First-principles data

1. Al$_{2}$Sc$_{2}$GaN$_{5}$ [C2, No. 5]: DFT (PBEsol) (remark: doubtful) hole conductivity effective mass (directional harmonic mean) 2.932 m_0